Calculated properties

Within DFT-r2SCAN, Ru₁₉Er₅P₁₂ (space group P6̄2m, No. 189) is found to have an atomic volume of 14.6 Å3/atom. Within HSE06+D3, Ag2HgSnS4 (space group I-42m) is found to have an atomic volume of 23.8 Å3/atom. Within DFT-r2SCAN, Nb5W2 (space group R-3m) is found to have an atomic volume of 17.3 Å3/atom. Within r2SCAN+rVV10, CaInSb (space group Cmcm) is found to have an atomic volume of 30.7 Å3/atom. Zn₃Pt₄Ni (space group I4/mmm, No. 139) was studied in DFT-r2SCAN, where its atomic volume equals 13.9 Å3/atom. Sb4Te5Se (space group Cm) was studied in r2SCAN+rVV10, where its atomic volume equals 31.9 Å3/atom. Within r2SCAN+rVV10, Ge₃TeSe₂ (space group C2/m, No. 12) is found to have an atomic volume of 25.5 Å3/atom. Within r2SCAN+rVV10, GdLaN₂ (space group R3̄m, No. 166) is found to have an atomic volume of 16.8 Å3/atom. Within DFT-r2SCAN, Mg₅Ga₇O₁₆H (space group P1, No. 1) (no spin) is found to have an atomic volume of 10.0 Å3/atom. Within DFT-r2SCAN, Al₂CdTi (space group P4/mmm, No. 123) is found to have an atomic volume of 16.8 Å3/atom. Within DFT-r2SCAN, ZnBeSi₂P₄ (space group I4̄, No. 82) is found to have an atomic volume of 17.8 Å3/atom. Within DFT-HSE06, InY₃O₆ (space group R3̄, No. 148) is found to have an atomic volume of 14.4 Å3/atom.